r2SCAN gives monoclinic ordered SnSe0.625S0.375 (Cm) (remark: doubtful: it includes the strain energy of another functional's geometry) a ΔE_mix vs. Pnma SnS and Pnma SnSe of 3.992 meV per atom.